r²SCAN ΔSCF on r²SCAN+rVV10 geometries predicts that an F atom (bonded to 3 Pd of the surface; one of 2 alike) of reacted ClF3 (split into Cl (on Pd) and 3 × F (on Pd)) on clean Pd(111) surface (coverage = 0.95/nm2) (remark: not checked against measurements; other products may be lower) has a ΔE_B(F 1s) + Φ(adsorbate-free surface), relative to the average over 3 F bonded to Cl in gaseous ClF₃ of -6.01 eV, an initial-state part of the F 1s shift (relative to F bonded to Cl in gaseous ClF3, a mean over 3 such atoms, after adding the adsorbate-free surface's work function) of -2.22 eV and a final-state (screening) part of the F 1s shift (relative to F bonded to Cl in gaseous ClF3, a mean over 3 such atoms, after adding the adsorbate-free surface's work function) of -3.79 eV.

HSE06 ΔSCF on r²SCAN+rVV10 geometries gives an F atom (in C2HF3O2; bonded to C; one of 3 alike) of reacted CF3COOH (turned into C3H4F3O2 (with CH3 from the slab, on Si)) on amorphous SiO₂ with surface densities of 2.1 OSi(CH3)3 and 2.1 OH per nm² (coverage = 0.69/nm2) (remark: not checked against measurements; one small patch, and a learned potential made the glass; the surface is metastable, as it has a lower form; other products may be lower) a F 1s XPS chemical shift referenced to the F atom bonded to C in the free CF₃COOH molecule of -1.65 eV.

PBEsol ΔSCF on r²SCAN+rVV10 geometries predicts that an F atom (bonded to Si of the surface) of reacted hexafluorobutadiene (split into C4F5 (on Co and Si) and F (on Si)) on bare CoSi2(111), ending in a Si-Co-Si trilayer (coverage 0.91 per nm²) (remark: not checked against measurements; other products may be lower) has an E_B(F 1s) plus adsorbate-free surface work function, minus E_B of F bonded to C in gaseous C₄F₆ (F–C 1.35 Å) of -3.93 eV.

PBEsol ΔSCF on r²SCAN+rVV10 geometries gives an F atom (bonded to 3 Cu of the surface; one of 3 alike) of reacted BrF3 (split into Br (on Cu) and 3 × F (on Cu)) on clean Cu(111) surface (coverage = 1.14/nm2) (remark: not checked against measurements; other products may be lower) a ΔE_B(F 1s) + Φ(adsorbate-free surface), relative to the average over 3 F bonded to Br in gaseous BrF₃ of -4.55 eV.

r²SCAN ΔSCF gives a F dopant on an O site adjacent to a N dopant on an O site in B1 MgO (charge 0, atom: F with 6 Mg at 2.14 to 2.28 Å, part of the defect) (remark: such values missed their lab check, which had only other elements) a F 1s core-level shift with respect to F_O in the +1 charge state of -0.56 eV, an initial-state contribution to the F 1s core-level shift relative to substitutional F on the O site in charge state +1 of -0.53 eV and a core-hole screening contribution to the F 1s binding-energy shift with respect to substitutional F_O with charge +1 of -0.03 eV.

r²SCAN ΔSCF on r²SCAN+rVV10 geometries gives an F atom (bonded to Al of the surface; F-surface Al 1.66 Å) of the adsorbed product of the step WF5* → WF4* + F* (earlier: WF6 dissociates at its bond to F) on clean (0001)-oriented α-Al₂O₃ surface (coverage = 0.73/nm2) (remark: not checked against measurements; the product may have lower forms) a F 1s XPS chemical shift referenced to the F atom bonded to W in the free WF₆ molecule of -4.89 eV, an initial-state contribution to the F 1s core-level shift relative to F bonded to W in gas-phase WF₆ of -5.06 eV and a final-state component ΔE_final of the F 1s shift from F bonded to W in WF₆ gas of 0.17 eV.

RPBE ΔSCF on r²SCAN+rVV10 geometries predicts that an F atom (in CHF2; bonded to C; accepting an H bond from O; one of 2 alike) of reacted CF2 (turned into CHF2 (with H from the slab, on O)) on O/TiN(111) (1 ML in bulk-continuation N sites, 1/3 of the O present as OH) (coverage = 1.08/nm2) (remark: not checked against measurements; an idealized termination; other products may be lower; the hole is probably overscreened in this small cell) has a F 1s binding energy shift relative to F bonded to C in gas-phase CF₂ (work function of the adsorbate-free surface added) of -4.16 eV.

r²SCAN ΔSCF on r²SCAN+rVV10 geometries gives an F atom (in C5HF6O2; bonded to C; one of 6 alike) of reacted hexafluoroacetylacetone (enol) (split into C5HF6O2 (on Ti) and H (on O)) on bare rutile TiO2(110) (coverage 0.87 per nm²) (remark: not checked against measurements; other products may be lower) a F 1s chemical shift relative to F bonded to C in gas-phase Hhfac, mean over 6 alike atoms of -0.85 eV, an initial-state part of the F 1s shift (relative to F bonded to C in gaseous Hhfac, a mean over 6 such atoms) of 0.27 eV and a final-state (screening) part of the F 1s shift (relative to F bonded to C in gaseous Hhfac, a mean over 6 such atoms) of -1.12 eV.